## 4H-SiC in P63mc, (10-10) surface, 5.4 Å film, hydrogen-capped
DFT-PBE results
γ (relative to bulk and molecular H<sub>2</sub>): -0.079 J m-2

## 2H-SiGe(11-20) surface, 7.9 Å film, hydrogen-capped
DFT-PBEsol results
remark: doubtful: it includes the strain energy of another functional's geometry
γ (relative to bulk and molecular H<sub>2</sub>): 0.261 J m-2

## GeSi<sub>5</sub>(11-20) surface in P3m1, 3.9 Å film, hydrogen-capped
PET-OMAD-S (machine-learned potential) results
γ (relative to bulk and molecular H<sub>2</sub>): 0.160 J m-2

## C(10-11) surface in R-3, 3.9 Å film, hydrogen-capped
PET-MAD-S 1.6 (machine-learned potential) results
γ (relative to bulk and molecular H<sub>2</sub>): -1.641 J m-2

## diamond cubic Si in Fd-3m, (001) surface, 9.6 Å film, hydrogen-capped
PET-OMat-S (machine-learned potential) results
γ (relative to bulk and molecular H<sub>2</sub>): 0.385 J m-2

## GeSi<sub>3</sub>(11-20) surface in R3m, 3.9 Å film, hydrogen-capped
PW91 results
remark: doubtful: it includes the strain energy of another functional's geometry
γ (relative to bulk and molecular H<sub>2</sub>): 0.153 J m-2

## R8 Ge(11-20) surface in R-3, 17.3 Å film, hydrogen-capped
PET-OMat-S (machine-learned potential) results
γ (relative to bulk and molecular H<sub>2</sub>): 0.378 J m-2

## SnSi<sub>5</sub>(11-20) surface in P3m1, 5.9 Å film, hydrogen-capped
DFT-PBEsol results
γ (relative to bulk and molecular H<sub>2</sub>): 0.128 J m-2

## Ge<sub>4</sub>Si(100) surface in C2/m, 17.1 Å film, hydrogen-capped
DFT (LDA) results
γ (relative to bulk and molecular H<sub>2</sub>): 0.340 J m-2

## SnSi<sub>2</sub>Ge<sub>3</sub>(11-20) surface in P3m1, 6.1 Å film, hydrogen-capped
PET-OMat-S (machine-learned potential) results
γ (relative to bulk and molecular H<sub>2</sub>): 0.133 J m-2

## SiSn in P63mc, (11-20) surface, 4.2 Å film, hydrogen-capped
DFT (r2SCAN) results
γ (relative to bulk and molecular H<sub>2</sub>): 0.292 J m-2

## Sn<sub>3</sub>Si(11-20) surface in P3m1, 4.4 Å film, hydrogen-capped
PET-OMAD-S (machine-learned potential) results
γ (relative to bulk and molecular H<sub>2</sub>): 0.356 J m-2

## SnGe<sub>3</sub>(11-20) surface in R3m, 6.3 Å film, hydrogen-capped
PET-OMAD-S (machine-learned potential) results
γ (relative to bulk and molecular H<sub>2</sub>): 0.331 J m-2

## hexagonal diamond Sn(0001) surface in P6<sub>3</sub>/mmc, 11.3 Å film, hydrogen-capped
DFT-PBE results
remark: doubtful: it includes the strain energy of another functional's geometry
γ (relative to bulk and molecular H<sub>2</sub>): 0.383 J m-2

## SnSi<sub>3</sub>(11-20) surface in P3m1, 8.1 Å film, hydrogen-capped
DFT-PBEsol results
remark: doubtful: it includes the strain energy of another functional's geometry
γ (relative to bulk and molecular H<sub>2</sub>): 0.136 J m-2

## Ge<sub>3</sub>Si(11-20) surface in R3m, 7.9 Å film, hydrogen-capped
DFT (LDA) results
remark: doubtful: it includes the strain energy of another functional's geometry
γ (relative to bulk and molecular H<sub>2</sub>): 0.234 J m-2

## Sn2GeSi in R3m, (11-20) surface, 8.6 Å film, hydrogen-capped
PET-MAD-S 1.6+D3(BJ) (machine-learned potential) results
γ (relative to bulk and molecular H<sub>2</sub>): 0.553 J m-2

## Si2GeSn in P3m1, (11-20) surface, 4.1 Å film, hydrogen-capped
MACE-MPA-0 (machine-learned potential) results
γ (relative to bulk and molecular H<sub>2</sub>): 0.117 J m-2

## SnSiGe<sub>2</sub>(11-20) surface in R3m, 4.2 Å film, hydrogen-capped
rev-vdW-DF2 results
remark: doubtful: it includes the strain energy of another functional's geometry
γ (relative to bulk and molecular H<sub>2</sub>): 0.407 J m-2

## SnGe<sub>4</sub>Si(010) surface in Imm2, 6.2 Å film, hydrogen-capped
DFT-PBEsol results
γ (relative to bulk and molecular H<sub>2</sub>): 0.340 J m-2